Tb-Ni-In compound TbNi2In [Fm-3m] by DFT-r2SCAN -> average volume per atom 16.9 Å3/atom
lithium magnesium palladium silicide LiMgPdSi [F-43m] by anisotropic Eliashberg theory in r²SCAN -> r2SCAN superconducting critical temperature from the anisotropic Eliashberg equations 0.6 K
yttrium technetium boride YTc3B2 [P6/mmm] by DFT-r2SCAN -> average volume per atom 13.8 Å3/atom
RbSbF4 [P21/m] by DFT-HSE06 -> heat of formation -2.59 eV per atom